First-principles data

At the r²SCAN level, TiTaWSb (#47) shows a magnetization M of 0.00 Bohr magnetons per atom.

According to r²SCAN, LaNiC (#131) has a magnetization M of 0.00 Bohr magnetons per atom.